1. TeOBr4 in I4/m: HSE06 hybrid DFT theoretical direct band gap 1.029 eV
2. C5H6N2O5 in P-1, biaxially strained by +1.2% in the (001) plane: DFT-LDA theoretical direct band gap 2.633 eV
3. strontium platinum oxide SrPtO3 in P6322, with the lattice vectors of CaPtO3: M06-HF theoretical direct band gap 11.16 eV
4. Al2PAs in Pmn21, [010] axis strained uniaxially by -2.4%: HSE06 hybrid DFT theoretical direct band gap 2.178 eV, hole eff. mass (directional harmonic avg.) 0.398 m₀
5. InSc2SbO6 in R3, with the lattice vectors of Sc2BiSbO6: B3LYP theoretical direct band gap 3.552 eV
6. IAtCl2 in P-1, at 1.5 GPa: r2SCAN+D3(BJ) theoretical direct band gap 0.507 eV
7. magnesium beryllium nickel sulfide Mg5BeNiS8 in Immm: DFT (PBEsol) theoretical direct band gap 0.561 eV
8. InCdSbTe in R3m: r2SCAN meta-GGA theoretical direct band gap 0.455 eV
9. AlIn2PAs2 in Pm, [001] axis strained by +2%, remaining dimensions unchanged: HSE06 hybrid DFT theoretical direct band gap 0.895 eV
10. InAlSe3 in Cmc21, +3% biaxial strain in the (010) plane: r2SCAN+rVV10 theoretical direct band gap 1.362 eV
11. magnesium mercury sulfide Mg4HgS5 in R-3m: DFT (PBEsol) theoretical direct band gap 1.294 eV
12. Ta3N5 in Cmcm, -1.5% uniaxial strain along [001]: HSE06 hybrid DFT theoretical direct band gap 2.424 eV
13. C8H12S4 in P-1, at a pressure of 3 GPa: HSE06+D3 theoretical direct band gap 2.618 eV
14. Mg3Cd2ZnSe6 in P3m1: HSE06 hybrid DFT theoretical direct band gap 2.117 eV, hole eff. mass (directional harmonic avg.) 0.489 m₀
15. SnIn2Si3O11 in P1: HSE06+D3(BJ) theoretical direct band gap 4.045 eV
16. potassium cadmium germanide K2CdGe in Cmcm: r2SCAN50 theoretical direct band gap 2.384 eV
17. Al4Ga3P6As in R3m, biaxially strained by +3.6% in the (0001) plane, cell otherwise fixed: GW (G0W0@r2SCAN) theoretical direct band gap 2.159 eV
18. C3H5N9 in P-1, biaxially strained by +3% in the (001) plane: HSE06+D3 theoretical direct band gap 4.839 eV, total energy per atom referenced to zero strain 1.570 meV atom⁻¹, average in-plane stress (tensile positive) 0.947 GPa
19. Mo2ZrSe4Te2 in Cm, biaxially strained by -1.5% in the (010) plane: HSE06 hybrid DFT theoretical direct band gap 0.553 eV
20. C6H7N3OS in P21/c: DD-r2SCANH theoretical direct band gap 4.802 eV
21. barium magnesium oxide Ba4MgO5 in I4/m: B3LYP+SOC theoretical direct band gap 4.077 eV
22. C2H4N2Se2 in P21/c: r2SCAN+D4 theoretical direct band gap 2.013 eV
23. Mg3Pb3Se2Te4 in Cm: HSE06 hybrid DFT theoretical direct band gap 2.008 eV
24. zinc actinium oxide ZnAc2O4 in I4/mmm, biaxially strained by +0.5% in the (001) plane: HSE06 hybrid DFT theoretical direct band gap 4.407 eV, total energy per atom referenced to zero strain 0.477 meV atom⁻¹, average in-plane stress (tensile positive) 1.187 GPa
25. indium gallium arsenide In3Ga2As5 in C2, biaxially strained by +2.4% in the (100) plane: r2SCAN+D4 (remark: doubtful: the gap is so narrow that the bands may be crossed or inverted) theoretical direct band gap 0.027 eV
26. CBr2Se4 in Pna21, [010] axis strained uniaxially by -1.5%: DSH theoretical direct band gap 3.062 eV
27. Tl2GeSe3 in P-1, biaxially strained by +1.5% in the (001) plane, cell otherwise fixed: GLLB-SC theoretical direct band gap 2.392 eV; vs expt.: unstrained Tl2GeSe3 (triclinic, P-1): band gap = 1.7 eV
28. YBa4AsO8 in Cmmm: HSE06 hybrid DFT (remark: doubtful: two programs disagree under PBEsol) theoretical direct band gap 4.922 eV
29. Sc2Ga4AlInO12 in C2, +1% uniaxial strain along [100]: r2SCAN meta-GGA theoretical direct band gap 3.485 eV
30. gallium aluminum nitride Ga7AlN8 in Cm, at a pressure of 2 GPa: mBJ theoretical direct band gap 3.359 eV
31. chalcopyrite copper aluminum ditelluride, biaxially strained by -1.5% in the (001) plane: DFT (PBEsol) theoretical direct band gap 1.213 eV; vs expt.: unstrained CuAlTe2 (I-42d): band gap = 2.06 eV
32. S (sulfur) in P3221, at a pressure of 1 GPa: evGW0@r2SCAN theoretical direct band gap 4.049 eV